{"formula": "decomposition of surface-bound CCHCHCHCCHCH2CO to surface-bound CCHCHCHCCCH2CO and hydrogen adatom on Rh(211)", "xc": "harmonic transition-state theory on rev-vdW-DF2", "remark": "this method missed its lab check on barriers", "base-10 logarithm of the forward reaction rate constant in s⁻¹ at 200 °C": 8.6, "base-10 logarithm of the forward reaction rate constant in s⁻¹ at 300 °C": 9.5, "base-10 logarithm of the forward reaction rate constant in s⁻¹ at 400 °C": 10.1, "log10 of the site-normalized backward rate constant in s⁻¹ at unit coverages, 300 °C": 7.0}
{"formula": "amorphous HfO2 with 6.7 OH groups/nm²", "case": "surface Hf atom (bonded to 6 O, and to S of the adsorbate; 3.3 Å below the adsorbate-free surface's top heavy atom) beside intact adsorbed BuSH, θ = 0.84 nm⁻²", "xc": "HSE06 ΔSCF on r²SCAN+rVV10 geometries", "remark": "its lab check passed, but had no case like this; one small patch, and a learned potential made the glass; its calibration, in a metal, may not carry over; less sure for a transition metal in a compound", "E_B(Hf 4f7/2) (adsorbate-free surface E_vac = 0, calibrated to one experimental line) [eV]": 20.72}
{"formula": "Y(MeCp)3 adsorbed on α-cristobalite SiO2(101) with 4.9 single silanols per nm²", "case": "molecularly adsorbed at 0.61 per nm²", "xc": "r²SCAN+rVV10", "shortest interfacial Y-O bond, adsorbate Y to substrate O [angstrom]": 2.47, "largest change in d(Y–C) from the free to the adsorbed molecule [angstrom]": 0.080}
{"formula": "gas-phase dissociative electron attachment e⁻ + AlMe2(SiH3) → AlMe(SiH3)⁻ + CH3", "xc": "CCSD(T)//ωB97X-D3(BJ)", "remark": "not checked against measurements", "E_th (thermochemical, 0 K) [eV]": 2.03}
{"formula": "t-BaTiO3(001) (space group P4mm) between Ru-terminated RuAl(001) electrodes in short circuit", "case": "17-cation-layer film, TiO2 termination, CsCl-structured RuAl strained to the film lattice, abrupt monodomain model, polarization pointing from the first layer to the last", "xc": "r²SCAN+rVV10", "remark": "not checked against measurements; the electrode is strained by up to 5.9%", "average cation charge from Bader analysis in cation layer 1 [e]": 2.12, "average cation charge from Bader analysis in cation layer 2 [e]": 1.57, "average cation charge from Bader analysis in cation layer 3 [e]": 2.30, "average cation charge from Bader analysis in cation layer 4 [e]": 1.56, "average cation charge from Bader analysis in cation layer 5 [e]": 2.30, "average cation charge from Bader analysis in cation layer 6 [e]": 1.56}
{"formula": "amorphous InGaZnO4 of low density (5.24 g/cm³)", "case": "O atom (bonded to 1 In, 1 Ga and 2 Zn; 2.83 Å from the defect) at an O vacancy (charge +2; the missing O was bonded to 1 In, 2 Ga and 1 Zn; nearest metals Ga at 1.9 Å, Ga at 2.0 Å, Zn at 2.1 Å, In at 2.5 Å and Zn at 3.7 Å)", "xc": "LAK on r²SCAN geometries", "remark": "such values missed their lab check; a learned potential made the glass; includes a lasting rearrangement of the glass", "C_Q(¹⁷O) [MHz]": -3.56}
{"formula": "substitutional Al at a site 3.7 Å below the Cu(110) surface", "xc": "rev-vdW-DF2", "vertical offset of Al above the highest atoms of the clean substrate [angstrom]": -3.72, "Al displacement from the ideal lattice site [angstrom]": 0.02, "nearest-neighbor Al–Cu distance [angstrom]": 2.55, "Bader effective charge of Al [e]": 1.55, "maximum host-atom displacement [angstrom]": 0.04}
{"formula": "missing O atom near the interface of SiO2 with 4H-SiC(11-20)", "case": "3.9 Å from interface 1 in a-SiO2, coordinated by 2 Si", "xc": "HISS", "remark": "one site in one model; one charge is only metastable; not converged with the cell's size; the same calculation in HSE06 missed its lab check", "ε(+2/0) − E_VBM, 4H-SiC [eV]": -0.09}
{"formula": "SiI2* → SiI* + I* on the Si-terminated tetragonal MoSi2(112) surface", "xc": "r²SCAN+rVV10//rev-vdW-DF2", "remark": "not checked against measurements; a pose with a barely broken bond is lower; the surface itself rearranges", "surface reaction energy ΔE, each adsorbate in its own cell [eV]": -0.41}
{"formula": "TS for the gas-phase reaction of MoOCl4 with Si(CH3)(OSiH3)3 to give MoO(CH3)Cl3 and SiCl(OSiH3)3", "case": "singlet path; second reactant: a molecular model of a methyl; surface modeled: a low-k organosilicate", "xc": "ωB97X-D3(BJ)", "breaking Mo–Cl bond length [angstrom]": 2.64, "Mayer bond order of the breaking Mo–Cl bond": 0.53, "breaking Si–C bond length [angstrom]": 2.22, "Mayer bond order of the breaking Si–C bond": 0.43, "Mo-C distance (forming bond) [angstrom]": 2.22, "Mayer bond order of the forming Mo-C bond": 0.81}
{"formula": "clean RuAl(110) slab", "case": "surface Ru atom (bonded to 6 Al and 4 Ru, and to N of the adsorbate; 0.2 Å above the adsorbate-free surface's top heavy atom) beside intact adsorbed N2, θ = 1.00 nm⁻²", "xc": "RPBE ΔSCF on r²SCAN+rVV10 geometries", "remark": "its lab check passed, but had no case like this", "binding energy offset of the ruthenium 3d5/2 photoemission peak from the substrate's own peak [eV]": 0.41}
{"formula": "clean W(110)", "case": "trichloro(cyclopentadienyl)hafnium adsorbed on a full inhibitor layer of butanethiol (bound by BuSH → C4H9* + S* + ½ H2; 2.7 per nm²), 1.48 nm² periodic slab model", "xc": "optB88-vdW//r²SCAN+rVV10", "remark": "not checked against measurements", "molecular E_ads, negative for exothermic adsorption [eV]": -0.91}
{"formula": "V_O near the a-HfO2/a-InGa3Zn2O8 interface", "case": "0.7 Å into the amorphous InGa3Zn2O8 from interface 2, total charge +2, reaction: H in the O vacancy + H on a nearby anion → the vacancy + H2", "xc": "r²SCAN + harmonic transition-state theory", "remark": "one path at one site in one model; the reactants have a lower arrangement; the start differs between HSE06 and r2SCAN; only H's modes are counted; no tunnelling; not checked against measurements", "factor by which the forward reaction is faster with hydrogen than with deuterium at 125 °C": 2.8, "factor by which the forward reaction is faster with hydrogen than with deuterium at 400 °C": 2.0}
{"formula": "bare GaN(10-10)", "case": "C atom (bonded to 2 O and C, and to N of the surface) of intact adsorbed acetic acid, coverage 1.01 per nm²", "xc": "PBEsol ΔSCF on r²SCAN+rVV10 geometries", "remark": "its lab check passed, but had no case like this; at best metastable, as a reacted form is lower", "E_B(C 1s) (adsorbate-free surface E_vac = 0, calibrated to one experimental line) [eV]": 292.66}
{"formula": "homogeneous gas-phase protolytic reaction between SiH2Cl2 and HCOOH producing SiHCl2OCHO and H2", "xc": "CCSD(T)//ωB97X-D3(BJ)", "ΔH_r(T = 298 K) [kJ/mol]": -81.0}
{"formula": "CpH(ads) → Cp(ads) + H(ads) on Mo(110)", "xc": "harmonic transition-state theory on optB88-vdW//rev-vdW-DF2", "remark": "the same calculation in rev-vdW-DF2 missed its lab check on barriers", "base-10 logarithm of the forward reaction rate constant in s⁻¹ at 200 °C": 11.2, "base-10 logarithm of the forward reaction rate constant in s⁻¹ at 300 °C": 11.6, "base-10 logarithm of the forward reaction rate constant in s⁻¹ at 400 °C": 11.9, "log10 of the site-normalized backward rate constant in s⁻¹ at unit coverages, 300 °C": 4.7, "log10 of the reactive sticking coefficient at 300 °C": 0.0}